First-principles data

Pt(Mg) in MgO (charge +1, spin 1/2, about D4h symmetry, nucleus: Mg with 6 O at 2.02 to 2.11 Å, 4.28 Å from the atom with the most spin, mean of 2 alike) was studied in HSE06 (remark: the isotropic part lacks core polarization), where its isotropic HFCC of magnesium-25 equals -5.40 MHz and its anisotropic ²⁵Mg hyperfine coupling constant b (A∥ = a + 2b) equals -0.62 MHz.